Calculated properties

* the reaction Ir(EtCp)(chd)* + O* → Ir(cyclo[C(CH2CH2)CHCHCHCH])(chd)* + OH* on Ir(100), chd: 1,3-cyclohexadiene: optB88-vdW//rev-vdW-DF2 (remark: this method puts whole depositions too far uphill; an adsorbed state has a lower form, perhaps behind a barrier; an adsorbate's ring lies on the surface, and has nearly left its metal) reaction energy (each species adsorbed separately) -3.94 eV
* reaction AlCl3* → AlCl2* + Cl* on Al-terminated γ-TiAl(110) precovered with 8.8 CH3 per nm², in-plane cell area 1.37 nm²: optB88-vdW//rev-vdW-DF2 (remark: the same calculation in rev-vdW-DF2 missed its lab check on clean surfaces' barriers; the layer has a lower arrangement that the search missed; the surface itself rearranges; counts from the reactant's rearranged layer; the search may have missed a lower arrangement of the layer; may include a further rebuilding of the surface; the layer is metastable; any barrier to entering the layer is left out; no saddle, and the path may rise further) energy of the proposed path's top relative to the gas-phase reactant -0.87 eV
* 4H-silicon carbide, pair made of Be on the Si site and Ga on the Si site, ground-state structure at each charge state q: HSEsol (remark: the pair may not be bound; not checked against measurements) lowest principal value of the elastic dipole (positive if it expands the crystal) (charge -2, Fermi level at the valence band top) -2.5 eV, middle principal value of the elastic dipole (positive if it expands the crystal) (charge -2, Fermi level at the valence band top) 5.5 eV, highest principal value of the elastic dipole (positive if it expands the crystal) (charge -2, Fermi level at the valence band top) 13.7 eV
* H2 precursor or reactant on an unpassivated monoclinic HfO2(001) surface, adsorbed as the whole molecule, 0.95 per square nanometre: HSE06-D3//r2SCAN+rVV10 (remark: the surface is metastable, as it has a lower form) adsorption energy (negative if bound) -0.26 eV
* amorphous oxide of In and Ga in the atomic ratio 3:1, O atom (bonded to 2 In and 1 Ga; to 3 In and 1 Ga without the defect; 3.33 Å from the defect) at interstitial H (charge -1; as a hydroxyl; nearest metals In at 2.3 Å, In at 2.4 Å, In at 2.7 Å, In at 2.9 Å and In at 2.9 Å): HSE06 on r2SCAN geometries (remark: such values missed their lab check; a learned potential made the glass; metals trap two of the electrons, and in HSE06 such forms are almost never as stable as charge +1) quadrupole coupling C_Q of ¹⁷O 3.46 MHz
* third TS of H2PO4⁻-induced Si–N bond scission in aqueous Si(NH2)F2-NHSiH3 (a molecular model of silicon nitride), 3 further explicit waters, etchant at 1 mol/L, associative path; at this point: H transfer: B3LYP-D4/C-PCM Si-N distance (bond to the leaving group) 1.850 Å, magnitude of the imaginary frequency 874 cm-1
* amorphous InGaZnO4, one Ar atom, at one cell's lowest site, centred 2.09 Å from the nearest atom of the undisturbed glass, closest contact Ar to Zn 2.49 Å: rev-vdW-DF2 on r2SCAN+rVV10 geometries (remark: not checked against measurements; a learned potential made the glass; bonds of the glass change) solution energy (from the free gas, negative if bound) 1.51 eV
* hexagonal lanthanum oxide in P-3m1, pair made of N on the O site and Sr on the La site, charge +3, at a 4-fold site of O, C1 but nearly Cs symmetry, atom: the defect's N, with 2 O, 1 Sr and 3 La as neighbours: DFT (r2SCAN) on-site force constant (stiffest axis, with all other atoms held) 38.4 eV/Å², on-site force constant (middle axis, with all other atoms held) 26.2 eV/Å², on-site force constant (softest axis, with all other atoms held) 2.79 eV/Å²
* pristine TiO2-terminated (001) facet of SrTiO3 in its tetragonal phase, etch step *TiF3 + HF(g) → *TiF3-F + H (on 1 O), where F is shared with Ti, Sr and Sr (HF splitting its H-F bond; once the site has reacted with 3 HF), surface area of 1.21 nm² per cell: r2SCAN+rVV10 zero-point correction to the activation barrier (from an intermediate) -0.02 eV, zero-point correction to the transition-state energy (relative to the separated reactants) 0.09 eV, zero-point correction to the adsorption energy before reaction 0.07 eV
* bare, unpassivated (10-10) GaN, adsorbed product of the step N2H4 → NHNH2* + H* (N2H4 dissociates at a bond to H), θ = 1.01 nm⁻²: r2SCAN on r2SCAN+rVV10 geometries (remark: the product may have lower forms) shift of the vacuum level by the adsorbate (relative to the adsorbate-free surface) -0.71 eV
* reaction Mo((CH3)3CN)2Cl2* → Mo(CH3C(CH2)(CH3)N)((CH3)3CN)Cl2* + H* on Mo(110) precovered with 5.7 CH3 per nm², in-plane cell area 1.75 nm²: rev-vdW-DF2 (remark: this method missed its lab check on clean surfaces' barriers; a ligand has nearly left the adsorbed molecule) activation barrier from the adsorbed reactant 0.88 eV
* tetragonal perovskite lead titanate, P on the O site, Wyckoff position 2c, coordinated by 2 Ti at an average distance of 1.97 Å: DD-RSH-CAM (remark: an unsure finite-size correction; a charge may not be stable; this method missed its lab check) transition level above valence band (+7/+6) 1.88 eV, transition level below conduction band (+7/+6) 1.98 eV
* amorphous oxide of In and Zn in the atomic ratio 1:5, Zn atom (bonded to 4 O; 3.08 Å from the defect) at an O vacancy holding one H (charge -1; as H on metal; the missing O was bonded to 1 In and 3 Zn; nearest metals Zn at 1.6 Å, Zn at 1.9 Å, In at 2.1 Å, Zn at 2.5 Å and Zn at 3.1 Å): LAK on r2SCAN geometries (remark: such values missed their lab check; a learned potential made the glass; it may ionize in a larger cell; metals trap two of the electrons, and in HSE06 such forms are almost never as stable as charge +1) quadrupole coupling C_Q of ⁶⁷Zn 19.9 MHz
* OH-terminated α-cristobalite SiO2(101) with 4.9 OH nm⁻² as single silanols, reaction O-SiH3* + MeNH2 → O-SiH2(NHMe)* + H2 (co-reactant's ligand exchange; following O-H* + SiH3(NiPr2) → O-SiH3* + HNiPr2; the grafted Si is bonded to one O of the surface), in-plane supercell area of 1.63 nm²: HSE06-D3(BJ)//r2SCAN+rVV10 with a ωB97M-V cluster correction (remark: not checked against measurements) adsorption energy before reaction (negative if bound) -0.87 eV, reaction energy (from the separated reactants to the separated products) -0.80 eV, reaction energy (from the separated reactants to the adsorbed products, before desorption) -0.85 eV, desorption energy of the gaseous product 0.06 eV
* indium arsenide in F-43m, under [110] uniaxial compressive stress: DFT (r2SCAN) volume change (at 12% compressive strain) -6.3 %
* AlN in the flat-layer P6_3/mmc-type hexagonal structure (planarity imposed), with Mg on 16.7% and Hf on 16.7% of cation sites, Al32Mg8Hf8N48 SQS supercell, one configuration, coherent with wurtzite (0001) at 0% biaxial strain: r2SCAN+rVV10 mean Bader charge of Al 2.52 e, mean Bader charge of Mg 1.70 e, mean Bader charge of Hf 2.31 e, mean Bader charge of N -2.35 e
* diffusion of the pair of substitutional P and a vacancy on Si sites in bulk tetragonal WSi2: RPBE (remark: the same calculation in r2SCAN missed its lab check) migration barrier 0.89 eV
* thermal ALD of Ni on Ni(111) from Ni[CH3C(NCH3)2]2, then HCOOH, doses: 10 Pa for 2 s then 100 Pa for 10 s, with 5 s purges, Me-amd: N,N'-dimethylacetamidinate: a mean-field microkinetic model on r2SCAN+rVV10//rev-vdW-DF2 (worse than guessing on published processes) (remark: this model missed its lab check; the model has no sink for the precursor's carbon, so any that stays limits growth; no growth of Ni, with solid C favoured; that may be false, as this functional puts deposition too far uphill) net Ni growth per cycle (100 °C) 0.00 atoms/nm², net Ni growth per cycle (200 °C) 0.00 atoms/nm²
* tetragonal (P42/nmc) HfO2 co-doped with 6.25 at.% Al and 6.25 at.% Nb (cation basis), epitaxially strained to the (001) plane of the polar phase at +2% biaxial strain, in its own lowest-energy orientation, single Hf28Al2Nb2O64 SQS: DFT-LDA (remark: the same calculation in r2SCAN+rVV10 missed its lab check; the tetragonal cell is distorted, and is tetragonal only on average) energy relative to the monoclinic film 97.3 meV per formula unit
* palladium in Fm-3m, under [111] uniaxial tensile stress: RPBE (remark: past the first instability in r2SCAN) true tensile stress (at 25% tensile strain) 18.9 GPa, true tensile stress (at 27.5% tensile strain) 18.8 GPa, true tensile stress (at 30% tensile strain) 18.6 GPa, true tensile stress (at 32.5% tensile strain) 18.2 GPa
* wurtzite beryllium oxide, As on the O site, neutral charge state with 1 unpaired electron: DFT (r2SCAN) on-site force constant of As (softest direction) 19.0 eV/Å², on-site force constant of As (intermediate direction) 24.1 eV/Å², on-site force constant of As (stiffest direction) 27.3 eV/Å²
* intermediate in the aqueous cleavage of the Si-N bond of Si(CH2SiH3)(OH)2-NHSiH3 (a cluster model of SiCN) by two HF, 3 further explicit waters, etchant at 1 mol/L, its parts already together, associative path; at this point: adduct: B3LYP-D4/C-PCM Si-N distance (bond to the leaving group) 2.105 Å, Si-F distance (new bond) 1.701 Å, angle between the new bond and the bond to the leaving group 174 degrees
* gaseous GeF(OH), name: fluoro(hydroxo)germanium: binary-encounter-Bethe (BEB) theory on G0W0 levels//ωB97X-D3(BJ) (remark: not checked against measurements) electron-impact ionization rate coefficient (Maxwellian electrons, kT = 2 eV) 8.1e-17 m³/s, electron-impact ionization rate coefficient (Maxwellian electrons, kT = 3 eV) 8.3e-16 m³/s, electron-impact ionization rate coefficient (Maxwellian electrons, kT = 5 eV) 6.4e-15 m³/s, electron-impact ionization rate coefficient (Maxwellian electrons, kT = 10 eV) 3.7e-14 m³/s
* subsurface interstitial F under the Si-terminated C49-TiSi2(021) surface, axes a < c < b, the most weakly bound atom of an adsorbed layer of 9.8 F atoms/nm² (8 per cell), with the others left on the surface, most stable site 2.37 to 4.73 Å deep: rev-vdW-DF2 (remark: the real surface would probably be partly covered by its own adatoms) vibrational frequency of F in the fixed host (lowest of three modes) 222 cm⁻¹, vibrational frequency of F in the fixed host (middle of three modes) 307 cm⁻¹, vibrational frequency of F in the fixed host (highest of three modes) 425 cm⁻¹